crystal	case	theory	remark	ΔE vs. the polar structure [meV per 4-atom cell]
SnS-type monolayer PbGeS$_2$ with Ge and S in the upper half and Pb and S in the lower half	nonpolar reference, at the polar phase's lattice	LDA	not checked against measurements	111.28
an SnS-type monolayer of Sn2SSe (Sn and S above, Sn and Se below)	in a form with no polar shift, on the polar form's lattice	r²SCAN+rVV10	not checked against measurements	139.88